DFT results

With r2SCAN+rVV10, we obtain for amorphous HfO2 with 6.7 OH/nm² after adsorption of 0.8 HF/nm² (1.20 nm^2 surface supercell) (remark: a rebuilt layer, which a real surface needn't reach; one patch of a glass that a learned potential made) a mean Bader charge (added H bonded to 1 O) of 0.67 e and a mean H-O bond length (added H bonded to 1 O) of 1.048 Å. Calculations on a tin atom occupying a silicon lattice site (Sn_Si) in 4H-CSi (4H polytype, Si(h) site, q = 0, defect concentration 1×10²⁰ cm⁻³) with HSE06 (partly with r2SCAN force constants) + T-matrix and Boltzmann transport (remark: the same calculation in r2SCAN missed its lab check; from a small supercell, whose images affect the defect strongly) yield a lattice thermal conductivity at 300 K (perpendicular to c) of 183 W/(m K) and a lattice thermal conductivity at 300 K (along c) of 159 W/(m K). Calculations on wurtzite ZnO containing 8.33 at.% calcium relative to total cations ((0001) film, 0% epitaxial strain, one Zn44Ca4O48 SQS supercell, single-domain state) with r2SCAN+rVV10 (remark: not checked against measurements) yield a piezoelectric constant e33 of 1.50 C/m², a piezoelectric constant e31 of -0.66 C/m², a piezoelectric constant e15 of -0.50 C/m² and a piezoelectric constant e31,f of a clamped film of -1.60 C/m². Calculations on rhombohedral Ni3Se2 (R32) (r2SCAN structure) with r2SCAN + SOC yield a mean Fermi velocity of 4.01 ×10⁵ m/s. With ωB97M-V//ωB97X-D3(BJ), we obtain for gaseous Ni (name: nickel atom) (remark: not checked against measurements) an adiabatic electron affinity of 1.06 eV. Calculations on CH3CHCH* → CH3CCH* + H* on the Si-terminated NbSi2(10-12) surface with optB88-vdW//rev-vdW-DF2 (remark: the same calculation in rev-vdW-DF2 missed its lab check) yield an activation barrier from the adsorbed reactant of 0.78 eV. With PBE0-D3(BJ) on r2SCAN+rVV10 geometries, we obtain for one triplet O2 molecule in Si32P4O74 model of phosphosilicate glass with one phosphorus atom per eight silicon atoms (lowest-energy site in one cell, centered 2.73 Å from the nearest atom of the pristine glass, shortest O–O contact 2.78 Å) (remark: not checked against measurements; the glass is a bond-switching model; the search can miss sites where the gas takes an electron or reacts) a solution energy (from the free gas, negative if bound) of -0.14 eV. Calculations on Mo/Ag(100) (single adatom) with transition-state theory on PBEsol with r2SCAN+rVV10's prefactor (remark: the same calculation in r2SCAN+rVV10 missed its lab check on barriers) yield a rate per path of hopping in the easiest direction (25 °C) of 130 s⁻¹, a rate per path of hopping in the easiest direction (100 °C) of 16000 s⁻¹, a rate per path of hopping in the easiest direction (250 °C) of 3.6e+06 s⁻¹ and a rate per path of hopping in the easiest direction (400 °C) of 7.3e+07 s⁻¹.